Simulation summary

VCoGe₂ in No. 129
functional: HSEsol
average DOS within approximately ±0.2 eV of the Fermi level: 0.398 states/eV per atom